wurtzite GaN [P63mc], Cd on Ga's site next to Mg on Ga's site, charge 0, spin 1, about Cs symmetry, nucleus: Mg with 4 N at 2.02 to 2.06 Å, part of the defect, 2.06 Å from the atom with the most spin by DD-PBE0 on HSE06 geometries (remark: the isotropic part lacks core polarization) => ²⁵Mg isotropic hyperfine coupling constant 2.31 MHz, b(²⁵Mg) = (A∥ − a)/2 -0.29 MHz
MgO [Fm-3m], Na on Mg's site next to a vacancy of O, charge 0, spin 1/2, about C4v symmetry, nucleus: Mg with 5 O at 2.03 to 2.09 Å, with the most spin by HSE06 (remark: the isotropic part lacks core polarization) => ²⁵Mg isotropic hyperfine coupling constant -16.1 MHz, b(²⁵Mg) = (A∥ − a)/2 -1.75 MHz
monoclinic ZrO2 [P21/c], Mg on Zr's site next to Nb on Zr's site, charge -2, spin 1/2, about C1 symmetry, nucleus: Mg with 6 O at 2.04 to 2.28 Å, part of the defect, 3.16 Å from the atom with the most spin by HSE06 (remark: the isotropic part lacks core polarization) => ²⁵Mg isotropic hyperfine coupling constant -1.47 MHz, b(²⁵Mg) = (A∥ − a)/2 -0.16 MHz
β-gallium oxide [No. 12], defect pair of a Mg-for-Ga substitution and an In-for-Ga substitution, charge 0, spin 1/2, on the Ga site with 6 O at a mean 2.00 Å and the Ga site with 6 O at a mean 2.00 Å, about C1 symmetry, nucleus: Mg with 6 O at 1.97 to 2.16 Å, part of the defect, 2.13 Å from the atom with the most spin by DD-PBE0 on HSE06 geometries (remark: the isotropic part lacks core polarization) => ²⁵Mg isotropic hyperfine coupling constant 1.95 MHz, b(²⁵Mg) = (A∥ − a)/2 -0.28 MHz